Q: What does DFT-LDA give for ordered HfTa₀.₅Nb₀.₅S₂Se₂ (space group C2/m, monoclinic)?
A: The density of electronic states g(E) within roughly 0.4 eV on either side of the Fermi level is 0.428 states/eV per atom.